Within r2SCAN+rVV10, a free-standing (101) film of 5 cation layers cut from tetragonal (P42/nmc) ZrO2 (indexed on a 3.6 × 3.6 × 5.2 Å cell, with 3 NH3 taken up on each face per 45 Å² cell) (remark: not checked against measurements; it may have no barrier to the lower form; only metastable) is found to have a surface stress f_xx (x along the 7.19 Å cell edge, tensile > 0) of 0.08 N/m, a surface stress f_⊥ (perpendicular to the 7.19 Å cell edge, positive for tension) of -1.39 N/m and an absolute off-diagonal component of the surface stress tensor, with one axis along the 7.19 Å cell edge of 0.87 N/m.
Within RPBE//rev-vdW-DF2, the reaction NH* + O* → OH* + N* on Mo(110) is found to have a ΔE‡ from the separately adsorbed reactants of 1.63 eV.